According to r2SCAN meta-GGA, Ca7PbMo8O32 [I-4, tetragonal] has a volume of 13.2 Å³/atom.
According to r2SCAN meta-GGA, Ruddlesden–Popper Sr4V3O10 has an elongation of the equilibrium shape of 1, a flatness of the equilibrium shape of 1.47, a share of the equilibrium shape on its main form of face of 42 %, a mean surface energy of the equilibrium shape of 0.99 J/m², a formation energy of a 5 nm particle of -2.941 eV per atom and a sphericity of the equilibrium shape of 0.86.
According to HSE06 hybrid DFT, LiBC [P63/mmc] has a theoretical band gap of 1.61 eV.
According to r2SCAN+rVV10, the (10-12) surface of Sr2H3I [P-3m1] has a surface energy of 0.54 J/m2.